At the r²SCAN level, a Si dangling bond (backed by three Si, a centre of the Pb family) near the interface of SiO2 layer on Si(110) (0.9 Å into the Si from interface 1, total charge 0, reaction: Si• + NH3 → Si-NH2 + H) (remark: one path at one site in one model; the released atom ends up bonded, not free; an end point may not be fully relaxed; more than one step, with one saddle converged; the path dips below its start; only H's modes are counted; not checked against measurements) shows a ΔE_ZPE‡ (forward, H) of -0.246 eV, a ΔZPE of the forward barrier for D of -0.174 eV, a change in reverse barrier height due to zero-point energy, H case of -0.113 eV, a zero-point energy correction to the reverse barrier for deuterium of -0.080 eV, a ZPE correction to ΔE_rxn with ordinary hydrogen (protium) of -0.133 eV and a ZPE(final state) − ZPE(initial state), D isotope of -0.094 eV.

At the r²SCAN level, a Ge•(Si₂Ge) dangling bond near the relaxed Si0.5Ge0.5(001)/SiO2 boundary (1.4 Å into the Si0.5Ge0.5 from interface 1, total charge 0, reaction: Ge• + H2 → Ge-H + H) (remark: one path at one site in one model; the released atom ends up bonded, not free; only H's modes are counted; the same calculation in HSE06 missed its lab check) shows a ΔE_ZPE‡ (forward, H) of -0.151 eV, a ΔZPE of the forward barrier for D of -0.107 eV, a change in reverse barrier height due to zero-point energy, H case of -0.186 eV, a zero-point energy correction to the reverse barrier for deuterium of -0.131 eV, a ZPE correction to ΔE_rxn with ordinary hydrogen (protium) of 0.035 eV and a ZPE(final state) − ZPE(initial state), D isotope of 0.025 eV.

According to r²SCAN+rVV10, an S vacancy near the interface of amorphous HfO2 on monolayer WS2 (1.5 Å into the monolayer WS2 from interface 1, total charge +1, reaction: H in the S vacancy → the vacancy + H on a nearby anion) (remark: one path at one site in one model; only H's modes are counted; not checked against measurements) has a ΔE_ZPE‡ (forward, H) of -0.007 eV, a ΔZPE of the forward barrier for D of -0.005 eV, a change in reverse barrier height due to zero-point energy, H case of -0.126 eV, a zero-point energy correction to the reverse barrier for deuterium of -0.089 eV, a ZPE correction to ΔE_rxn with ordinary hydrogen (protium) of 0.119 eV and a ZPE(final state) − ZPE(initial state), D isotope of 0.084 eV.

According to r²SCAN, oxygen vacancy (V_O) close to the interface between amorphous Al2O3 and amorphous InGa3Zn2O8 (5.1 Å into the amorphous Al2O3 from interface 2, total charge +1, reaction: H in the O vacancy → the vacancy + H on a nearby anion) (remark: one path at one site in one model; the products have a lower arrangement; only H's modes are counted; not checked against measurements) has a ΔE_ZPE‡ (forward, H) of -0.086 eV, a ΔZPE of the forward barrier for D of -0.060 eV, a change in reverse barrier height due to zero-point energy, H case of -0.134 eV, a zero-point energy correction to the reverse barrier for deuterium of -0.095 eV, a ZPE correction to ΔE_rxn with ordinary hydrogen (protium) of 0.048 eV and a ZPE(final state) − ZPE(initial state), D isotope of 0.034 eV.

At the r²SCAN level, an O vacancy near the interface of amorphous HfO2 on amorphous In3GaZn2O8 (0.0 Å into the amorphous HfO2 from interface 2, total charge +2, reaction: H in the O vacancy + H on a nearby anion → the vacancy + H2) (remark: one path at one site in one model; the reactants have a lower arrangement; only H's modes are counted; not checked against measurements) shows a ΔE_ZPE‡ (forward, H) of -0.095 eV, a ΔZPE of the forward barrier for D of -0.067 eV, a change in reverse barrier height due to zero-point energy, H case of -0.044 eV, a zero-point energy correction to the reverse barrier for deuterium of -0.031 eV, a ZPE correction to ΔE_rxn with ordinary hydrogen (protium) of -0.051 eV and a ZPE(final state) − ZPE(initial state), D isotope of -0.036 eV.

According to r²SCAN, a Si dangling bond, Si_3 backbonds, near the SiO2/Si0.75Ge0.25(001) interface with Si0.75Ge0.25 pseudomorphic to Si (0.8 Å into the Si0.75Ge0.25 from interface 2, total charge 0, reaction: Si-H + H′2 → Si-H′ + HH′) (remark: one path at one site in one model; only H's modes are counted; the same calculation in HSE06 missed its lab check) has a ΔE_ZPE‡ (forward, H) of -0.034 eV, a ΔZPE of the forward barrier for D of -0.024 eV, a change in reverse barrier height due to zero-point energy, H case of -0.033 eV, a zero-point energy correction to the reverse barrier for deuterium of -0.023 eV, a ZPE correction to ΔE_rxn with ordinary hydrogen (protium) of -0.001 eV and a ZPE(final state) − ZPE(initial state), D isotope of -0.001 eV.

At the r²SCAN level, regular Hf-O bond near the a-HfO2/a-In2O3 interface (2.0 Å into the amorphous HfO2 from interface 1, total charge 0, reaction: among the atoms of Hf-O + HF, a step that breaks O-H and forms O-H) (remark: one path at one site in one model; a more direct path may be much lower; only H's modes are counted; not checked against measurements) shows a ΔE_ZPE‡ (forward, H) of -0.038 eV, a ΔZPE of the forward barrier for D of -0.027 eV, a change in reverse barrier height due to zero-point energy, H case of -0.032 eV, a zero-point energy correction to the reverse barrier for deuterium of -0.022 eV, a ZPE correction to ΔE_rxn with ordinary hydrogen (protium) of -0.006 eV and a ZPE(final state) − ZPE(initial state), D isotope of -0.004 eV.

According to r²SCAN, an O vacancy near the interface of amorphous SiO2 on amorphous InGaZnO4 (model 2) (1.8 Å into the amorphous SiO2 from interface 1, total charge +1, reaction: among the atoms of Si-H-Si, a step that breaks In-O, In-O, Zn-O, O-Si and Si-H and forms In-O, In-O, Si-Si and O-H) (remark: one path at one site in one model; a more direct path may be much lower; more than one step, with one saddle converged; the products have a lower arrangement; only H's modes are counted; not checked against measurements) has a ΔE_ZPE‡ (forward, H) of -0.087 eV, a ΔZPE of the forward barrier for D of -0.062 eV, a change in reverse barrier height due to zero-point energy, H case of -0.157 eV, a zero-point energy correction to the reverse barrier for deuterium of -0.111 eV, a ZPE correction to ΔE_rxn with ordinary hydrogen (protium) of 0.070 eV and a ZPE(final state) − ZPE(initial state), D isotope of 0.049 eV.

At the r²SCAN level, a threefold-coordinated Ga atom with one dangling bond and three N neighbours, near the interface between Al2SiO5 and GaN(0001) (0.9 Å into the GaN from interface 1, the Ga face, (0001), of GaN against Al2SiO5, total charge 0, reaction: Ga• + HF → Ga-F + H) (remark: one path at one site in one model; the start is hardly a minimum; only H's modes are counted, with one too many at the saddle; not checked against measurements) shows a ΔE_ZPE‡ (forward, H) of -0.059 eV, a ΔZPE of the forward barrier for D of -0.042 eV, a change in reverse barrier height due to zero-point energy, H case of 0.047 eV, a zero-point energy correction to the reverse barrier for deuterium of 0.034 eV, a ZPE correction to ΔE_rxn with ordinary hydrogen (protium) of -0.106 eV and a ZPE(final state) − ZPE(initial state), D isotope of -0.075 eV.

According to r²SCAN, an O vacancy near the interface of Al2O3 on As-terminated GaAs(001) (1.8 Å into the amorphous Al2O3 from interface 1, the upper As-terminated (001) face of GaAs against Al2O3, total charge +1, reaction: H in the O vacancy → the vacancy + H on a nearby anion) (remark: one path at one site in one model; only H's modes are counted; not checked against measurements) has a ΔE_ZPE‡ (forward, H) of -0.071 eV, a ΔZPE of the forward barrier for D of -0.050 eV, a change in reverse barrier height due to zero-point energy, H case of -0.156 eV, a zero-point energy correction to the reverse barrier for deuterium of -0.110 eV, a ZPE correction to ΔE_rxn with ordinary hydrogen (protium) of 0.085 eV and a ZPE(final state) − ZPE(initial state), D isotope of 0.060 eV.

According to r²SCAN, a regular near-interfacial C-C bond in SiO2-on-4H-SiC model 4 (polar basal planes) (1.1 Å into the 4H-SiC from interface 1, the Si face, (0001), of 4H-SiC against SiO2, total charge 0, reaction: C-C + H2 → C-H + H-C) (remark: one path at one site in one model; only H's modes are counted; not checked against measurements) has a ΔE_ZPE‡ (forward, H) of 0.020 eV, a ΔZPE of the forward barrier for D of 0.014 eV, a change in reverse barrier height due to zero-point energy, H case of -0.225 eV, a zero-point energy correction to the reverse barrier for deuterium of -0.159 eV, a ZPE correction to ΔE_rxn with ordinary hydrogen (protium) of 0.244 eV and a ZPE(final state) − ZPE(initial state), D isotope of 0.173 eV.

At the r²SCAN level, regular bond between two silicon atoms near the Si(001)/Si4O5N2 interface (1.0 Å into the Si from interface 1, total charge +1, reaction: among the atoms of Si-H-Si, a step that breaks Si-H and Si-H and forms Si-Si and O-H) (remark: one path at one site in one model; a more direct path may be much lower; the products have a lower arrangement; only H's modes are counted; not checked against measurements) shows a ΔE_ZPE‡ (forward, H) of -0.059 eV, a ΔZPE of the forward barrier for D of -0.042 eV, a change in reverse barrier height due to zero-point energy, H case of -0.178 eV, a zero-point energy correction to the reverse barrier for deuterium of -0.126 eV, a ZPE correction to ΔE_rxn with ordinary hydrogen (protium) of 0.119 eV and a ZPE(final state) − ZPE(initial state), D isotope of 0.084 eV.

At the r²SCAN level, regular Ga-O bond near the a-HfO2/a-InGaZnO4 interface (1.4 Å into the amorphous InGaZnO4 from interface 1, total charge 0, reaction: among the atoms of Ga-O + HF, a step that breaks Ga-O, In-O, In-O, In-O, In-F, In-O, In-O, Zn-O, Zn-O, O-Hf, O-Hf and Hf-O and forms Ga-F, Ga-O, Ga-O, Ga-O, In-O, In-O, In-O, In-O, Zn-O, O-Hf, Hf-O, Hf-O and Hf-H) (remark: one path at one site in one model; a more direct path may be much lower; may include a change elsewhere in the stack; only H's modes are counted, with one too many at the saddle; not checked against measurements) shows a ΔE_ZPE‡ (forward, H) of -0.004 eV, a ΔZPE of the forward barrier for D of -0.003 eV, a change in reverse barrier height due to zero-point energy, H case of 0.005 eV, a zero-point energy correction to the reverse barrier for deuterium of 0.003 eV, a ZPE correction to ΔE_rxn with ordinary hydrogen (protium) of -0.009 eV and a ZPE(final state) − ZPE(initial state), D isotope of -0.007 eV.

At the r²SCAN level, a dangling bond on an As atom bonded to one Al, one Ga and one In, near the interface of Al2O3 with As-terminated In0.5Ga0.5As(001) (1.0 Å into the In0.5Ga0.5As from interface 2, the lower As-terminated (001) face of In0.5Ga0.5As against Al2O3, total charge +1, reaction: As-H + H in a bond of the channel → bare As + H2) (remark: one path at one site in one model; the bonds that change differ from those named; more than one step, with one saddle converged; only H's modes are counted, with one too many at the saddle; not checked against measurements) shows a ΔE_ZPE‡ (forward, H) of -0.055 eV, a ΔZPE of the forward barrier for D of -0.039 eV, a change in reverse barrier height due to zero-point energy, H case of -0.023 eV, a zero-point energy correction to the reverse barrier for deuterium of -0.017 eV, a ZPE correction to ΔE_rxn with ordinary hydrogen (protium) of -0.032 eV and a ZPE(final state) − ZPE(initial state), D isotope of -0.022 eV.

According to r²SCAN, oxygen vacancy (V_O) close to the interface between amorphous HfO2 and amorphous SiO2 (0.3 Å into the amorphous HfO2 from interface 1, total charge +1, reaction: H in the O vacancy → the vacancy + H on a nearby anion) (remark: one path at one site in one model; the products have a lower arrangement; only H's modes are counted, with one too many at the saddle; not checked against measurements) has a ΔE_ZPE‡ (forward, H) of -0.062 eV, a ΔZPE of the forward barrier for D of -0.044 eV, a change in reverse barrier height due to zero-point energy, H case of -0.098 eV, a zero-point energy correction to the reverse barrier for deuterium of -0.070 eV, a ZPE correction to ΔE_rxn with ordinary hydrogen (protium) of 0.037 eV and a ZPE(final state) − ZPE(initial state), D isotope of 0.026 eV.

At the r²SCAN level, oxygen vacancy (V_O) close to the interface between amorphous HfO2 and amorphous Al2O3 (0.9 Å into the amorphous Al2O3 from interface 1, total charge +1, reaction: H in the O vacancy → the vacancy + H on a nearby anion) (remark: one path at one site in one model; the products have a lower arrangement; only H's modes are counted; not checked against measurements) shows a ΔE_ZPE‡ (forward, H) of -0.036 eV, a ΔZPE of the forward barrier for D of -0.025 eV, a change in reverse barrier height due to zero-point energy, H case of -0.150 eV, a zero-point energy correction to the reverse barrier for deuterium of -0.106 eV, a ZPE correction to ΔE_rxn with ordinary hydrogen (protium) of 0.114 eV and a ZPE(final state) − ZPE(initial state), D isotope of 0.081 eV.

According to r²SCAN, a regular Si-O bond near the interface of orthorhombic Hf0.5Zr0.5O2(100) on amorphous SiO2 (0.6 Å into the amorphous SiO2 from interface 1, total charge 0, reaction: among the atoms of Si-O + HF, a step that breaks Hf-O, Hf-O, Si-O, Si-F and O-H and forms Hf-O, Hf-O, Si-F, Si-O and O-H) (remark: one path at one site in one model; a more direct path may be much lower; may include a change elsewhere in the stack; more than one step, with one saddle converged; only H's modes are counted, with one too many at the saddle; not checked against measurements) has a ΔE_ZPE‡ (forward, H) of -0.008 eV, a ΔZPE of the forward barrier for D of -0.005 eV, a change in reverse barrier height due to zero-point energy, H case of 0.005 eV, a zero-point energy correction to the reverse barrier for deuterium of 0.003 eV, a ZPE correction to ΔE_rxn with ordinary hydrogen (protium) of -0.012 eV and a ZPE(final state) − ZPE(initial state), D isotope of -0.009 eV.

According to r²SCAN, an N vacancy near the Si3N4/polar-GaN interfaces (1.4 Å into the amorphous Si3N4 from interface 2, the N face, (000-1), of GaN against Si3N4, total charge +1, reaction: the N vacancy + H2 → 2 H on its cations) (remark: one path at one site in one model; the bonds that change differ from those named; the reactants have a lower arrangement; only H's modes are counted; not checked against measurements) has a ΔE_ZPE‡ (forward, H) of -0.027 eV, a ΔZPE of the forward barrier for D of -0.019 eV, a change in reverse barrier height due to zero-point energy, H case of -0.090 eV, a zero-point energy correction to the reverse barrier for deuterium of -0.064 eV, a ZPE correction to ΔE_rxn with ordinary hydrogen (protium) of 0.063 eV and a ZPE(final state) − ZPE(initial state), D isotope of 0.045 eV.

At the r²SCAN+rVV10 level, V_O near the amorphous-Al2O3/SnO(001) interface (1.1 Å into the amorphous Al2O3 from interface 1, total charge +1, reaction: H in the O vacancy → the vacancy + H on a nearby anion) (remark: one path at one site in one model; only H's modes are counted; not checked against measurements) shows a ΔE_ZPE‡ (forward, H) of -0.071 eV, a ΔZPE of the forward barrier for D of -0.050 eV, a change in reverse barrier height due to zero-point energy, H case of -0.150 eV, a zero-point energy correction to the reverse barrier for deuterium of -0.106 eV, a ZPE correction to ΔE_rxn with ordinary hydrogen (protium) of 0.080 eV and a ZPE(final state) − ZPE(initial state), D isotope of 0.056 eV.

At the r²SCAN level, oxygen vacancy (V_O) close to the interface between amorphous Al2O3 and amorphous InGaZn4O7 (1.3 Å into the amorphous Al2O3 from interface 2, total charge +2, reaction: H in the O vacancy + H on a nearby anion → the vacancy + H2) (remark: one path at one site in one model; may include a change elsewhere in the stack; the reactants have a lower arrangement; only H's modes are counted; not checked against measurements) shows a ΔE_ZPE‡ (forward, H) of -0.139 eV, a ΔZPE of the forward barrier for D of -0.099 eV, a change in reverse barrier height due to zero-point energy, H case of -0.057 eV, a zero-point energy correction to the reverse barrier for deuterium of -0.040 eV, a ZPE correction to ΔE_rxn with ordinary hydrogen (protium) of -0.083 eV and a ZPE(final state) − ZPE(initial state), D isotope of -0.058 eV.

At the r²SCAN level, a •Si≡Si_3 centre near the interface of Si(001)/SiO2/HfO2 (0.6 Å into the Si from interface 4, the lower (001) face of Si against SiO2, total charge 0, reaction: Si• + H2 → Si-H + H) (remark: one path at one site in one model; the released atom ends up bonded, not free; an end point may not be fully relaxed; more than one step, with one saddle converged; the path dips below its end; only H's modes are counted; the same calculation in HSE06 missed its lab check) shows a ΔE_ZPE‡ (forward, H) of -0.153 eV, a ΔZPE of the forward barrier for D of -0.108 eV, a change in reverse barrier height due to zero-point energy, H case of -0.152 eV, a zero-point energy correction to the reverse barrier for deuterium of -0.107 eV, a ZPE correction to ΔE_rxn with ordinary hydrogen (protium) of -0.001 eV and a ZPE(final state) − ZPE(initial state), D isotope of -0.001 eV.

At the r²SCAN level, silicon dangling bond with two N neighbors and one O neighbor, near the interface between Si(001) and Si2N2O (3.4 Å into the amorphous Si2N2O from interface 2, total charge 0, reaction: Si• + NH3 → Si-NH2 + H) (remark: one path at one site in one model; the bonds that change differ from those named; the released atom ends up bonded, not free; only H's modes are counted; not checked against measurements) shows a ΔE_ZPE‡ (forward, H) of -0.254 eV, a ΔZPE of the forward barrier for D of -0.180 eV, a change in reverse barrier height due to zero-point energy, H case of -0.104 eV, a zero-point energy correction to the reverse barrier for deuterium of -0.073 eV, a ZPE correction to ΔE_rxn with ordinary hydrogen (protium) of -0.150 eV and a ZPE(final state) − ZPE(initial state), D isotope of -0.106 eV.

At the r²SCAN level, a near-interface N dangling bond with two Si back bonds for Si3N4 on polar-oriented Al0.25Ga0.75N (1.8 Å into the amorphous Si3N4 from interface 2, the N face, (000-1), of Al0.25Ga0.75N against Si3N4, total charge 0, reaction: among the atoms of N• + H2, a step that breaks N-H and N-H and forms N-Si, N-H and Si-H) (remark: one path at one site in one model; a more direct path may be much lower; the products have a lower arrangement; only H's modes are counted; not checked against measurements) shows a ΔE_ZPE‡ (forward, H) of -0.153 eV, a ΔZPE of the forward barrier for D of -0.109 eV, a change in reverse barrier height due to zero-point energy, H case of -0.044 eV, a zero-point energy correction to the reverse barrier for deuterium of -0.031 eV, a ZPE correction to ΔE_rxn with ordinary hydrogen (protium) of -0.109 eV and a ZPE(final state) − ZPE(initial state), D isotope of -0.077 eV.

According to r²SCAN, oxygen vacancy (V_O) close to the interface between amorphous Al2O3 and amorphous SiO2 (1.2 Å into the amorphous Al2O3 from interface 1, total charge +2, reaction: H in the O vacancy + H on a nearby anion → the vacancy + H2) (remark: one path at one site in one model; an end point may not be fully relaxed; more than one step, with one saddle converged; the reactants have a lower arrangement; only H's modes are counted, with one too many at the saddle; not checked against measurements) has a ΔE_ZPE‡ (forward, H) of -0.071 eV, a ΔZPE of the forward barrier for D of -0.050 eV, a change in reverse barrier height due to zero-point energy, H case of -0.008 eV, a zero-point energy correction to the reverse barrier for deuterium of -0.006 eV, a ZPE correction to ΔE_rxn with ordinary hydrogen (protium) of -0.063 eV and a ZPE(final state) − ZPE(initial state), D isotope of -0.044 eV.

According to r²SCAN, an O3≡Ge• dangling bond near the GeO2/Ge(001) interface (3.7 Å into the amorphous GeO2 from interface 2, total charge 0, reaction: Ge-H → bare Ge + H on a nearby anion) (remark: one path at one site in one model; only H's modes are counted; not checked against measurements) has a ΔE_ZPE‡ (forward, H) of -0.091 eV, a ΔZPE of the forward barrier for D of -0.064 eV, a change in reverse barrier height due to zero-point energy, H case of -0.134 eV, a zero-point energy correction to the reverse barrier for deuterium of -0.095 eV, a ZPE correction to ΔE_rxn with ordinary hydrogen (protium) of 0.044 eV and a ZPE(final state) − ZPE(initial state), D isotope of 0.031 eV.

At the r²SCAN level, an In DB (neighbors: 2 P, 1 O) near the Al2O3/InP(001) interface (In-terminated InP) (0.4 Å into the InP from interface 2, the lower cation-terminated (001) face of InP against Al2O3, total charge 0, reaction: among the atoms of In• + HF, a step that breaks In-O, In-O, Al-O and O-H and forms In-O, In-O, In-O and O-H) (remark: one path at one site in one model; a more direct path may be much lower; the start was held apart, and is no minimum; only H's modes are counted, with one too many at the saddle; not checked against measurements) shows a ΔE_ZPE‡ (forward, H) of -0.227 eV, a ΔZPE of the forward barrier for D of -0.161 eV, a change in reverse barrier height due to zero-point energy, H case of -0.226 eV, a zero-point energy correction to the reverse barrier for deuterium of -0.160 eV, a ZPE correction to ΔE_rxn with ordinary hydrogen (protium) of -0.001 eV and a ZPE(final state) − ZPE(initial state), D isotope of -0.001 eV.

According to r²SCAN, host-network oxygen near the interface of a-InGaZnO4 covered by a-Al2O3 (3.9 Å into the amorphous InGaZnO4 from interface 2, total charge +1, reaction: O-H → H on another O, sought towards the channel's middle) (remark: one path at one site in one model; may include a change elsewhere in the stack; the reactants have a lower arrangement; the products have a lower arrangement; only H's modes are counted, with one too many at the saddle; not checked against measurements) has a ΔE_ZPE‡ (forward, H) of -0.079 eV, a ΔZPE of the forward barrier for D of -0.056 eV, a change in reverse barrier height due to zero-point energy, H case of -0.090 eV, a zero-point energy correction to the reverse barrier for deuterium of -0.064 eV, a ZPE correction to ΔE_rxn with ordinary hydrogen (protium) of 0.011 eV and a ZPE(final state) − ZPE(initial state), D isotope of 0.008 eV.

At the r²SCAN level, regular In-O bond near the a-Al2O3/a-In3GaZn2O8 interface (3.3 Å into the amorphous In3GaZn2O8 from interface 2, total charge 0, reaction: among the atoms of In-O + HF, a step that breaks Zn-O and O-H and forms Zn-O, Zn-O and O-H) (remark: one path at one site in one model; a more direct path may be much lower; only H's modes are counted; not checked against measurements) shows a ΔE_ZPE‡ (forward, H) of -0.080 eV, a ΔZPE of the forward barrier for D of -0.057 eV, a change in reverse barrier height due to zero-point energy, H case of -0.073 eV, a zero-point energy correction to the reverse barrier for deuterium of -0.052 eV, a ZPE correction to ΔE_rxn with ordinary hydrogen (protium) of -0.007 eV and a ZPE(final state) − ZPE(initial state), D isotope of -0.005 eV.

According to r²SCAN, a regular Zn-O bond near the interface of amorphous HfO2 on amorphous InGaZn4O7 (0.2 Å into the amorphous HfO2 from interface 1, total charge 0, reaction: among the atoms of Zn-O + H2O, a step that breaks O-Hf and O-H and forms Ga-O, Zn-O, Zn-O, O-Hf and O-H) (remark: one path at one site in one model; a more direct path may be much lower; the products have a lower arrangement; only H's modes are counted; not checked against measurements) has a ΔE_ZPE‡ (forward, H) of -0.096 eV, a ΔZPE of the forward barrier for D of -0.068 eV, a change in reverse barrier height due to zero-point energy, H case of -0.138 eV, a zero-point energy correction to the reverse barrier for deuterium of -0.097 eV, a ZPE correction to ΔE_rxn with ordinary hydrogen (protium) of 0.042 eV and a ZPE(final state) − ZPE(initial state), D isotope of 0.030 eV.

According to r²SCAN+rVV10, an N vacancy in the interfacial region of the h-BN/ML-WSe2 stack (1.9 Å into the h-BN from interface 1, total charge +1, reaction: the N vacancy + H2 → 2 H on its cations) (remark: one path at one site in one model; an end point may not be fully relaxed; may include a change elsewhere in the stack; only H's modes are counted; not checked against measurements) has a ΔE_ZPE‡ (forward, H) of 0.042 eV, a ΔZPE of the forward barrier for D of 0.030 eV, a change in reverse barrier height due to zero-point energy, H case of -0.064 eV, a zero-point energy correction to the reverse barrier for deuterium of -0.046 eV, a ZPE correction to ΔE_rxn with ordinary hydrogen (protium) of 0.107 eV and a ZPE(final state) − ZPE(initial state), D isotope of 0.075 eV.

At the r²SCAN level, oxygen vacancy (V_O) close to the interface between amorphous HfO2 and amorphous InGa3Zn2O8 (0.7 Å into the amorphous InGa3Zn2O8 from interface 2, total charge 0, reaction: the O vacancy + H2 → 2 H on its cations) (remark: one path at one site in one model; may include a change elsewhere in the stack; only H's modes are counted, with one too many at the saddle; not checked against measurements) shows a ΔE_ZPE‡ (forward, H) of -0.042 eV, a ΔZPE of the forward barrier for D of -0.029 eV, a change in reverse barrier height due to zero-point energy, H case of -0.013 eV, a zero-point energy correction to the reverse barrier for deuterium of -0.009 eV, a ZPE correction to ΔE_rxn with ordinary hydrogen (protium) of -0.028 eV and a ZPE(final state) − ZPE(initial state), D isotope of -0.020 eV.

At the r²SCAN level, oxygen vacancy (V_O) close to the interface between amorphous La2O3 and amorphous SiO2 (6.1 Å into the amorphous La2O3 from interface 1, total charge +1, reaction: H in the O vacancy → the vacancy + H on a nearby anion) (remark: one path at one site in one model; a lower spin state wasn't relaxed; only H's modes are counted; not checked against measurements) shows a ΔE_ZPE‡ (forward, H) of -0.018 eV, a ΔZPE of the forward barrier for D of -0.013 eV, a change in reverse barrier height due to zero-point energy, H case of -0.175 eV, a zero-point energy correction to the reverse barrier for deuterium of -0.124 eV, a ZPE correction to ΔE_rxn with ordinary hydrogen (protium) of 0.157 eV and a ZPE(final state) − ZPE(initial state), D isotope of 0.111 eV.